First-principles data

DD-r2SCANH gives hexagonal KO in P-6m2 a theoretical band-gap energy of 5.98 eV. PBEsol predicts that hexagonal MgRh<sub>3</sub>B in P6<sub>3</sub>/mmc has a theoretical band-gap energy of 0.00 eV. HSE06+D3(BJ) gives In3AsS2Se4 in Cm a theoretical band-gap energy of 0.90 eV. LDA predicts that monoclinic InAl<sub>3</sub>N<sub>2</sub>P<sub>2</sub> in Cm (fixed InAl<sub>3</sub>N<sub>2</sub>As<sub>2</sub> cell) has a theoretical band-gap energy of 0.00 eV. HSE12+SOC gives trigonal Zr<sub>2</sub>S in P-3m1 a theoretical band-gap energy of 0.00 eV. Experimentally, AuSn (B8_1, P63/mmc) has a band gap of 0 eV (a metal, no gap). HISS predicts that monoclinic AuSn in P2<sub>1</sub>/m has a theoretical band-gap energy of 0.00 eV. HSE06 gives rhombohedral ScSnSbTe<sub>4</sub> in R3m a theoretical band-gap energy of 0.62 eV. HSE06 gives HfNiSi2 in Pmn21 a theoretical band-gap energy of 0.00 eV. HSE06+D3 predicts that AlCl₃ (aluminum chloride) in R3̄, no. 148 (pressure: 6 GPa) has a theoretical band-gap energy of 6.69 eV. r2SCAN gives monoclinic Ag<sub>2</sub>Ga<sub>2</sub>TeS<sub>3</sub> in C2 a theoretical band-gap energy of 1.33 eV. RS-DDH predicts that trigonal TiSi<sub>5</sub>C<sub>6</sub> in P3m1 has a theoretical band-gap energy of 1.64 eV. DD-RSH-CAM gives rhombohedral double perovskite Ba<sub>2</sub>BiSbO<sub>6</sub> ((0001) in-plane biaxial strain of +1%) a theoretical band-gap energy of 3.66 eV. LDA (VWN) predicts that rhombohedral Mg<sub>3</sub>HgSe<sub>4</sub> in R-3m (remark: doubtful: the gap is so narrow that the bands may be crossed or inverted) has a theoretical band-gap energy of 0.08 eV. HSE06 predicts that trigonal VMoAs<sub>2</sub> in P-3m1 (fixed VMoP<sub>2</sub> cell) has a theoretical band-gap energy of 0.00 eV. GW (G0W0 from r2SCAN) gives monoclinic Zn<sub>2</sub>As<sub>2</sub>O<sub>7</sub> in C2/m a theoretical band-gap energy of 4.70 eV. HSE12s predicts that Ca2AuPd in P4/mmm has a theoretical band-gap energy of 0.00 eV. PBEsol gives hexagonal CaAgBi in P6<sub>3</sub>mc a theoretical band-gap energy of 0.00 eV. HSE06 predicts that monoclinic Sn<sub>2</sub>O<sub>3</sub> in P2<sub>1</sub>/c has a theoretical band-gap energy of 2.05 eV. SCAN gives InGa3P3Sb in Pm (+4.5% shear strain between [010] and [100]) (remark: doubtful: the gap is so narrow that the bands may be crossed or inverted) a theoretical band-gap energy of 0.14 eV. LAK gives TaNi2Si2 in Fmmm a theoretical band-gap energy of 0.00 eV. r2SCAN+rVV10 gives cubic CuSn<sub>2</sub> in Fm-3m a theoretical band-gap energy of 0.00 eV. HISS predicts that monoclinic Sc<sub>2</sub>Ag<sub>2</sub>AlIn in Pm has a theoretical band-gap energy of 0.00 eV. rSCAN gives hexagonal-diamond Ge ((11-20) in-plane biaxial strain of +2.4%) a theoretical band-gap energy of 0.00 eV. PBE0 predicts that AlBNP in Pmc21 (+3% biaxial strain in the (100) plane, other dimensions held) has a theoretical band-gap energy of 2.34 eV.